Computed values

compound  symmetry  theory  remark  calculated excess of the least direct gap over the band gap by DD-RSH-CAM [eV]
Mg2SeS  P-4m2  DD-RSH-CAM with spin-orbit coupling  -  0.00
Lu(SeO3)Cl  Pnma  DD-RSH-CAM with spin-orbit coupling  -  0.08
Zn₂TeS  #8  DD-RSH-CAM with spin-orbit coupling  -  0.00
Ag₂SrGeS₄  #121  DD-RSH-CAM with spin-orbit coupling  -  0.65
Sr6YGa(BO3)6  R-3  DD-RSH-CAM with spin-orbit coupling  -  0.06
BeAg₂SiTe₄  #82  DD-RSH-CAM with spin-orbit coupling  -  0.15
aluminate sodalite Al₆Cd₄O₁₂Te  -  DD-RSH-CAM with spin-orbit coupling  -  0.00
HfBaN₂  #129  DD-RSH-CAM with spin-orbit coupling  -  0.00
chalcopyrite GaAgS₂  -  DD-RSH-CAM with spin-orbit coupling  -  0.00
YSbSe₃  #11  DD-RSH-CAM with spin-orbit coupling  -  0.42
Li5AsS4Br2  Amm2  DD-RSH-CAM with spin-orbit coupling  -  0.09
B4C  Cm  DD-RSH-CAM  -  0.33
Ga₂BaSiSe₆  #1  DD-RSH-CAM with spin-orbit coupling  -  0.22
ZrCu₂Sr₂Se₅  #12  DD-RSH-CAM with spin-orbit coupling  -  0.25
sodalite-type WAl₆Sr₄O₁₆  #217  DD-RSH-CAM with spin-orbit coupling  -  0.00
AlInZn₃O₆  #160  DD-RSH-CAM with spin-orbit coupling  -  0.00
Cd₂GeSe₄  #121  DD-RSH-CAM with spin-orbit coupling  -  0.00
GaBa₃N₃  #176  DD-RSH-CAM with spin-orbit coupling  -  0.11
Zr₃SiO₈  #121  DD-RSH-CAM with spin-orbit coupling  -  0.21
Li3DyP2  P-3m1  DD-RSH-CAM  4f levels left out  0.99
Bi3VO7  P-1  DD-RSH-CAM with spin-orbit coupling  -  0.04
PbSi₃O₈  #154  DD-RSH-CAM with spin-orbit coupling  -  0.00
AlBeY₂BO₇  #4  DD-RSH-CAM with spin-orbit coupling  -  0.08
Bi₃SbO₇  #63  DD-RSH-CAM with spin-orbit coupling  -  0.04